First-principles data

When InSb(1 1 0) surface is calculated with r²SCAN, the E_surf is 0.5 J m⁻².

We ran r²SCAN on Y₃InB(1 0 0) surface (Pm3̄m) and found that its E_surf is 1.0 J m⁻².

We ran r²SCAN on CrB-type ZrPd(1 1 1) surface and found that its E_surf is 1.6 J m⁻².

When the (10-11) surface of Ti (P6/mmm) is calculated with r²SCAN, the E_surf is 2.2 J m⁻². In experiments on Ti (phase not stated), the mean surface energy is 1.69 J/m² (at the melting point).

We ran r²SCAN on the (001) surface of D022 VPd3 (I4/mmm) and found that its E_surf is 2.0 J m⁻².

When NbV₂(1 1 0) surface (Fd3̄m) is calculated with r²SCAN, the E_surf is 2.7 J m⁻².

We ran r²SCAN on Re₄CoB(1 1 0) surface (I422) (no spin) and found that its E_surf is 3.3 J m⁻².

We ran r²SCAN on the (110) surface of VMo3 (Fm-3m) and found that its E_surf is 3.1 J m⁻².

When KRh₂P₂(0 0 1) surface (I4/mmm) (another cut) is calculated with GGA-PBE, the E_surf is 0.5 J m⁻².

We ran r²SCAN on HfMoB₂(0 1 3) surface (Amm2) and found that its E_surf is 3.2 J m⁻².

When full-Heusler YPd₂Sn(3 3 1) surface is calculated with r²SCAN, the E_surf is 1.2 J m⁻².

We ran r²SCAN on Ta₄CoSi(2 1 1) surface (I422) (no spin) and found that its E_surf is 2.8 J m⁻².

We ran r²SCAN on NbVC₂(101̄4) surface (R3̄m) and found that its E_surf is 1.5 J m⁻².

We ran r²SCAN on VRe₃(1 1 0) surface (Pm3̄n) and found that its E_surf is 3.1 J m⁻².

When Ta₃GaC₂(0001) surface (P3̄m1) is calculated with r²SCAN, the E_surf is 2.0 J m⁻².

When YPb₃(2 2 1) surface (Pm3̄m) is calculated with r²SCAN, the E_surf is 0.5 J m⁻².